{"compound": "bare Ru(101̄0) following sulfur adsorption, 17.4 × 10¹⁴ cm⁻² S added", "system": "0.92 nm² surface cell", "method": "r2SCAN+rVV10", "remark": "a rebuilt layer, which a real surface needn't reach; from a provisional projection; r2SCAN+rVV10's magnetism here may be an artefact", "mean ICOHP of the intact back bonds to Ru before the modification (lifted surface Ru bonded to 4 S of the added atoms) [eV]": -1.53, "mean ICOHP of the intact back bonds to Ru after the modification (lifted surface Ru bonded to 4 S of the added atoms) [eV]": -0.72}